## I-adsorbed Rh(111) (θ = 4.0 I/nm², initially adsorbate-free surface), reaction HI(g) → I(surface) + 1/2 H2(g), 0.75 nm² surface cell
r2SCAN+rVV10 results
remark: this method missed its lab check; r2SCAN+rVV10's magnetism here may be an artefact
coverage-averaged reaction energy, 0 → this coverage: -2.43 eV